DFT results

Within CCSD(T)//ωB97X-D3(BJ), e + SiOClBr → Br + SiOCl+ + 2e (dissociative ionization, gas phase) (remark: not checked against measurements) is found to have a 0 K thermochemical limit for the reaction of 12.83 eV.

the gas-phase ion-pair formation e⁻ + GaH2(SMe) → GaH(SMe)⁺ + H⁻ + e⁻ was studied in ωB97M-V//ωB97X-D3(BJ) (remark: not checked against measurements), where its 0 K thermochemical limit for the reaction equals 9.43 eV.

the gas-phase dissociative ionization e⁻ + SiCl2(NCMe) → SiCl2 + MeCN⁺ + 2 e⁻ (NCMe: acetonitrile) was studied in B2GP-PLYP-D3(BJ)//ωB97X-D3(BJ) (remark: not checked against measurements), where its 0 K thermochemical limit for the reaction equals 12.52 eV.

the gas-phase dissociative electron attachment e⁻ + Sn(SH)3 → Sn(SH)2 + SH⁻ was studied in r²SCAN-D4//ωB97X-D3(BJ) (remark: not checked against measurements), where its 0 K thermochemical limit for the reaction equals -0.85 eV.

Within PBE0-D3(BJ)//ωB97X-D3(BJ), the gas-phase ion-pair formation e⁻ + TiF2Cl → TiF2⁺ + Cl⁻ + e⁻ (remark: not checked against measurements) is found to have a 0 K thermochemical limit for the reaction of 9.13 eV.

Within B2GP-PLYP-D3(BJ)//ωB97X-D3(BJ), the dissociative attachment of a free electron to ZrBr₄ (gas phase, products ZrBr₃⁻ and Br) (remark: not checked against measurements; a ground state's spin is unsure) is found to have a 0 K thermochemical limit for the reaction of 2.92 eV.

the gas-phase ion-pair formation e⁻ + ZnBrI → ZnI⁺ + Br⁻ + e⁻ was studied in ωB97M-V//ωB97X-D3(BJ) (remark: not checked against measurements), where its 0 K thermochemical limit for the reaction equals 8.79 eV.

e + AsHBr → H + AsBr+ + 2e (dissociative ionization, gas phase) was studied in ωB97M-V//ωB97X-D3(BJ) (remark: not checked against measurements), where its 0 K thermochemical limit for the reaction equals 11.45 eV.

the gas-phase ion-pair formation e⁻ + BH2(tBu) → BH2⁻ + tBu⁺ + e⁻ was studied in r²SCAN-D4//ωB97X-D3(BJ) (remark: not checked against measurements; a ground state's spin is unsure), where its 0 K thermochemical limit for the reaction equals 9.98 eV.

the dissociation of an isolated CF₃CH₂OCF₂CHF₂ molecule into CHF₂CF₂OCHCF₃ and H⁻ upon capture of a free electron (parent molecule: 1,1,2,2-tetrafluoroethyl 2,2,2-trifluoroethyl ether) was studied in PBE0-D3(BJ)//ωB97X-D3(BJ) (remark: not checked against measurements), where its 0 K thermochemical limit for the reaction equals 3.48 eV.

Within r²SCAN-D4//ωB97X-D3(BJ), the ionizing collision of an electron with a free SeOF₂ molecule producing SeF₂ + O⁺ + 2e (remark: not checked against measurements) is found to have a 0 K thermochemical limit for the reaction of 18.45 eV.

the gas-phase dissociative electron attachment e⁻ + IrMeF3 → IrMeF2 + F⁻ was studied in r²SCAN-D4//ωB97X-D3(BJ) (remark: not checked against measurements; a ground state's spin is unsure), where its 0 K thermochemical limit for the reaction equals -0.14 eV.

Within PBE0-D3(BJ)//ωB97X-D3(BJ), e + CFBrI → Br + CFI+ + 2e (dissociative ionization, gas phase) (remark: not checked against measurements) is found to have a 0 K thermochemical limit for the reaction of 11.45 eV.

the gas-phase dissociative ionization e⁻ + ZrMeCl2 → ZrMeCl⁺ + Cl + 2 e⁻ was studied in r²SCAN-D4//ωB97X-D3(BJ) (remark: not checked against measurements), where its 0 K thermochemical limit for the reaction equals 12.03 eV.

the dissociative attachment of a free electron to (SiF₃)₂O (gas phase, products SiF₃OSiF₂⁻ and F) (parent molecule: hexafluorodisiloxane) was studied in PBE0-D3(BJ)//ωB97X-D3(BJ) (remark: not checked against measurements), where its 0 K thermochemical limit for the reaction equals 4.15 eV.

the dissociation of an isolated RhOI molecule into RhO and I⁻ upon capture of a free electron was studied in PBE0-D3(BJ)//ωB97X-D3(BJ) (remark: not checked against measurements), where its 0 K thermochemical limit for the reaction equals -0.63 eV.